{"formula": "B2 IrAl", "sg": "Pm-3m", "xc": "r2SCAN", "r.m.s. velocity on the Fermi surface [10⁵ m/s]": 7.38, "Drude plasma frequency for E ∥ a [eV]": 4.38, "plasma frequency for light polarized along b [eV]": 4.38, "plasma frequency ω_p along c [eV]": 4.38}